Computed values

[PBE] trigonal Eu2H2Se in P-3m1: maximum local magnetic moment = 6.52 μ_B, saturation magnetic polarisation J_s = 1.62 T, absolute spin polarisation at the Fermi level = 100 %, ferromagnetic stabilization energy relative to the lowest competing magnetic order = 25 meV per magnetic atom
[r2SCAN] tetragonal TaBO4 in P4/nbm: D_calc = 8.83 g cm⁻³, ΔE vs. competing phases = 299 meV per atom, energy of cohesion = 6.88 eV/atom; vs measured: TaBO4 (behierite, I41/amd): density 7.86 g/cm³
[r2SCAN] orthorhombic MoCsO3Cl in Pnma: net spin moment = 0.00 μB/atom
[HSE06] hexagonal CaCO3 in P6_322: theoretical E_g = 6.29 eV
[r2SCAN] tetragonal Mg3YLu2 in P4/mmm: net spin moment = 0.03 μB/atom
[r2SCAN+U] hexagonal FeKO2 in P6_322: D_calc = 3.26 g cm⁻³, ΔE vs. competing phases = 107 meV per atom
[r2SCAN+rVV10] KOsO4 in I41/a: heat of formation = -1.41 eV/atom
[HSE06] orthorhombic Au3K2CsS3 in Cmcm: theoretical minimum direct band gap = 3.10 eV